Simulation summary

Sr2Cu5Zn5 in Pmmm, orthorhombic was studied in r2SCAN, where its density of electronic states at ε_F equals 0.42 per eV per atom.
BiP2O6 in Cmcm, orthorhombic was studied in r2SCAN, where its density of electronic states at ε_F equals 0.050 per eV per atom.
Within r2SCAN, Ti3Ru2Pd in P4/mmm is found to have a density of electronic states at ε_F of 0.89 per eV per atom.
Within r2SCAN, bcc radium is found to have a density of electronic states at ε_F of 1.02 per eV per atom.
Within r2SCAN, iron germanide in C2/m, monoclinic is found to have a density of electronic states at ε_F of 0.45 per eV per atom.
Sr2PtAu3Zn4 in P-4m2, tetragonal was studied in r2SCAN, where its density of electronic states at ε_F equals 0.41 per eV per atom.
TaCoGe in Pnma, orthorhombic was studied in r2SCAN, where its density of electronic states at ε_F equals 0.22 per eV per atom.
Within r2SCAN, tricopper antimonide in Fm-3m, cubic is found to have a density of electronic states at ε_F of 0.26 per eV per atom.
MnAg4Au5 in P4/mmm, tetragonal was studied in r2SCAN, where its density of electronic states at ε_F equals 0.28 per eV per atom.
Within r2SCAN+rVV10, Na6TlBr8 in Fm-3m, cubic is found to have a density of electronic states at ε_F of 0.11 per eV per atom.
Within r2SCAN, Pd5AuP in P4/mmm is found to have a density of electronic states at ε_F of 0.43 per eV per atom.
Y4AgInO in Cmcm was studied in r2SCAN, where its density of electronic states at ε_F equals 0.19 per eV per atom.
Within r2SCAN, Ca2Ni3AlGe4 in P-4m2, tetragonal is found to have a density of electronic states at ε_F of 0.41 per eV per atom.
Within r2SCAN, MoPd5Pt2 in Pbam is found to have a density of electronic states at ε_F of 0.86 per eV per atom.
La2AlSi2 in Pbam was studied in r2SCAN, where its density of electronic states at ε_F equals 0.39 per eV per atom.
Zr4GeAs in P4/mcc, tetragonal was studied in r2SCAN, where its density of electronic states at ε_F equals 0.33 per eV per atom.
Within r2SCAN, Y2TiPt4Si3 in P-4m2 is found to have a density of electronic states at ε_F of 0.75 per eV per atom.
Within r2SCAN, Cu5Au6Zn in Immm, orthorhombic is found to have a density of electronic states at ε_F of 0.28 per eV per atom.
Ni5Ga2Si in I4/mmm, tetragonal was studied in r2SCAN, where its density of electronic states at ε_F equals 0.42 per eV per atom.
YNiSn3 in Pbcm was studied in r2SCAN, where its density of electronic states at ε_F equals 0.46 per eV per atom.
CaAu4Ga2Sn in R-3m was studied in r2SCAN, where its density of electronic states at ε_F equals 0.28 per eV per atom.
Within r2SCAN, Mn2Ga2Ge in C2/m, monoclinic is found to have a density of electronic states at ε_F of 0.34 per eV per atom.
CaLa5N6 in C2/m, monoclinic was studied in r2SCAN, where its density of electronic states at ε_F equals 0.23 per eV per atom.
Within r2SCAN, Hf3ZrNi2 in Cmcm, orthorhombic is found to have a density of electronic states at ε_F of 0.72 per eV per atom.
Ag2BiSbTe4 in P2/m was studied in r2SCAN+rVV10, where its density of electronic states at ε_F equals 0.13 per eV per atom.
ScCo2RuB in P4/mmm, tetragonal was studied in r2SCAN, where its density of electronic states at ε_F equals 0.40 per eV per atom.
ScAsTe in P4/nmm, tetragonal was studied in r2SCAN, where its density of electronic states at ε_F equals 0.32 per eV per atom.
Sr2Pd3CuSn4 in P-4m2 was studied in r2SCAN, where its density of electronic states at ε_F equals 0.44 per eV per atom.
Y3Pt in Cmcm, orthorhombic was studied in r2SCAN, where its density of electronic states at ε_F equals 1.02 per eV per atom.
Within r2SCAN, Ni4PtZn5 in P4/mmm, tetragonal is found to have a density of electronic states at ε_F of 0.28 per eV per atom.
Within r2SCAN, Y2PtZn16 in R3m, rhombohedral is found to have a density of electronic states at ε_F of 0.32 per eV per atom.
HfTaMn4 in P-6m2 was studied in r2SCAN, where its density of electronic states at ε_F equals 0.50 per eV per atom.